Compound; Space group; System; Theory; Average lattice parameter a referred to the host unit cell [Å]
Mo; Im3̄m; ordered alloy with Ge substituting for 1 of 16 Mo atoms, neutral Mo₁₅Ge supercell, space group Pm-3m; RPBE; 3.171